Calculated properties

DFT-HSE06 predicts that Ga3 N4 Y1 [Pmm2, orthorhombic] (on the lattice of InGa3N4) has a min. optical phonon freq. at Γ (imag. as negative) of 104.6 cm^-1.
DFT-HSE06 gives ZrAuZn [P63/mmc] a min. optical phonon freq. at Γ (imag. as negative) of 82.16 cm^-1.